Computed values

[HSEsol] SrH2S2 (P-3m1, No. 164), 2D sheet, 2-layer stack: E_vac − E_CBM = 1.17 eV
[HSE06] (100) ordered GaAs0.5Sb0.5 surface (Pmn21, No. 31), d_slab = 6.2 Å: E_vac − E_CBM = 4.52 eV
[HSE06] Y2PbTe4 (yttrium lead telluride) (C2/m, No. 12), (001)-oriented surface, d_slab = 20.4 Å: E_vac − E_CBM = 4.84 eV
[r2SCAN+rVV10] CoC4N2H4Cl2, N_C^× in a sheet, 26 atoms/cell (remark: doubtful): E_vac − E_CBM = 4.03 eV
[SCAN] (010) ordered Mg0.5Hg0.5S surface (Cm, No. 8), d_slab = 10.3 Å: E_vac − E_CBM = 4.25 eV
[HSE06] CaSnO3, (110) film, about 12 Å thick (on the ordered crystal's own axes), with Pb for the outermost Ca: E_vac − E_CBM = 3.30 eV
[r2SCAN+D3(BJ)] HfW2O8 (hafnium tungsten oxide) (P-3m1, No. 164), 2D sheet, 3-layer stack: E_vac − E_CBM = 5.12 eV
[LDA] InSeF (C2/m, No. 12), 2D sheet, 2-layer stack: E_vac − E_CBM = 4.87 eV
[HISS] (11-20) SrCaNCl surface (R3m, No. 160), d_slab = 7.5 Å: E_vac − E_CBM = 1.25 eV
[PBEsol] (11-20) Li2HCl surface (R-3m, No. 166), d_slab = 5.0 Å: E_vac − E_CBM = 1.76 eV
[r2SCAN] MnTeMoO6, S_O (3-fold site) in a sheet, substitution level 1/24 (remark: not the ground state; doubtful): E_vac − E_CBM = 4.78 eV
[r2SCAN] (100) ordered In0.4Ga0.2Al0.4As surface (C2, No. 5), d_slab = 9.2 Å: E_vac − E_CBM = 3.68 eV
[LDA] BaPdO3 (barium palladium oxide) (P63mc, No. 186), (10-10)-oriented surface, d_slab = 4.9 Å: E_vac − E_CBM = 2.14 eV
[TASK] Pb4CdS3Se2 (I4mm), (100) surface, 4.2 Å film: E_vac − E_CBM = 2.40 eV
[HSE06] (11-20) intermetallic LiBaBi surface (P63/mmc, No. 194), d_slab = 7.5 Å: E_vac − E_CBM = 3.08 eV
[r2SCAN] TiGeO4 (C2/m), (100) surface, 4.7 Å film: E_vac − E_CBM = 4.09 eV
[HISS] FrInO2 (francium indium oxide) (I-42d, No. 122), (110)-oriented surface, d_slab = 11.2 Å: E_vac − E_CBM = 2.31 eV
[HISS] KTlO2 (potassium thallium oxide) (R-3m, No. 166), (11-20)-oriented surface, d_slab = 6.9 Å: E_vac − E_CBM = 2.44 eV
[r2SCAN] (001) Ag4SiO4 surface (P42/n, No. 86), d_slab = 4.6 Å: E_vac − E_CBM = 5.23 eV
[SOGGA] AcFBrI, Cl_F in a sheet, substitution level 1/9: E_vac − E_CBM = 3.08 eV
[r2SCAN] Sn2GeS2Se4, 2D sheet: E_vac − E_CBM = 5.48 eV
[HSE06] (010) GaAlS2Se surface (Cm, No. 8), d_slab = 9.3 Å (remark: doubtful: the cells may differ in a second way, such as a distortion that only some of them made, so their differences needn't come from the stated change): E_vac − E_CBM = 3.50 eV
[r2SCAN] Sb2SSeTe, V_Se^× in a sheet, 20 atoms/cell (remark: doubtful): E_vac − E_CBM = 4.28 eV
[PBEsol+D3(BJ)] KBiS2 (P-3m1), (11-20) surface, 8.1 Å film: E_vac − E_CBM = 2.54 eV
[LDA] Li2BaCaP2 (P-3m1), (11-20) surface, 4.4 Å film: E_vac − E_CBM = 1.78 eV
[HSE06] (101) Zr2N2O surface (I4/mmm, No. 139), d_slab = 7.5 Å: E_vac − E_CBM = 2.18 eV
[LDA] La2Se3 (P21/m), (001) surface, 8.4 Å film: E_vac − E_CBM = 3.22 eV
[LDA] (010) Ga2AlBAs4 surface (Cm, No. 8), d_slab = 3.8 Å: E_vac − E_CBM = 3.90 eV
[PBEsol] SrMnZrN3 (P21/m), (110) surface, 9.0 Å film: E_vac − E_CBM = 2.87 eV
[PBEsol] Mg3WN3 (Cmcm), (001) surface, 4.4 Å film: E_vac − E_CBM = 2.88 eV
[rVV10] MoReS4 (molybdenum rhenium sulfide) (Cm, No. 8), 2D sheet, 2-layer stack (remark: doubtful): E_vac − E_CBM = 4.63 eV
[r2SCAN+rVV10] SrO4Cl2 (Ccce), sheet, 1 layer: E_vac − E_CBM = 1.40 eV